Simulation summary

With GGA-PBE, we obtain for tetragonal Ni5La2C3 in P4/mbm a calculated band gap of 0.00 eV. With rev-vdW-DF2, we obtain for orthorhombic AuKTe in Cmcm a calculated band gap of 1.66 eV. With HSE, we obtain for monoclinic SbBO3 in P21/c a calculated band gap of 4.88 eV. With r²SCAN, we obtain for LuSbO4 in P-1 a calculated band gap of 3.13 eV. With HSE, we obtain for rhombohedral PtBaH6 in R-3m a calculated band gap of 3.93 eV. Calculations on tetragonal Mg2PoTe in I-42d with an optimally tuned hybrid with spin-orbit coupling yield a calculated band gap of 2.76 eV. With r2SCAN+rVV10, we obtain for orthorhombic KOH·4H2O in Amm2 a calculated band gap of 5.55 eV. Calculations on tetragonal Ra2TeF2 in I4/mmm with r2SCANh yield a calculated band gap of 3.46 eV.